Simulation summary

Calculations on HfLi2MgNb2O18W3 [P1] with HSE06 yield a computed band gap including spin-orbit coupling of 4.43 eV.
Calculations on BiGaO8Sb2 [C2/c] with HSE06 yield a computed direct band gap of 3.80 eV.
With r2SCAN, we obtain for O3SiZn [Pbcn] a ρ_calc of 4.19 g/cm3 and a cohesive energy of 5.39 eV atom⁻¹. Experimentally, O3SiZn (amorphous) has a density of 3.86 g/cm³ (glass).
With AMSET without the carriers' screening of phonons (r²SCAN's bands fitted to HSE06's, with spin-orbit coupling), we obtain for PSY [Pnma] a POP share of the total hole scattering rate at 900 K (pure crystal) of 87 %, a p-type power factor anisotropy at 900 K (AMSET, best-axis peak over worst-axis value at the same doping) of 5.8, a doping-optimised p-type AMSET power factor along the most favourable axis at 900 K of 17.1 μW/(cm K²), an AMSET electrical conductivity at 900 K for a hole concentration of 10¹⁹ cm⁻³ of 6 S/cm and a hole drift mobility μ computed using AMSET at a carrier density of 10¹⁹ cm⁻³ and 900 K of 3 cm²/(V s).
With r²SCAN+rVV10, we obtain for GeOsS [P2_12_12_1] a total magnetic moment per atom of 0.00 Bohr magnetons per atom.
Calculations on K8Bi3Ta5O24 [Pm-3m] with HSE06 yield a total magnetic moment per atom of 0.00 Bohr magnetons per atom.
Calculations on CrSbSe4 [C2/m] with r²SCAN+rVV10 yield a ρ_calc of 5.65 g/cm3, an energy above the convex hull of competing phases of 20 meV atom⁻¹, a cohesive energy of 3.35 eV atom⁻¹ and an electronic density of states at the Fermi level N(EF) of 0.20 per eV per atom.
Calculations on the (111) surface of CoF4Na2 [Pbam] with r2SCAN yield a surface energy per unit area of 0.53 J m⁻².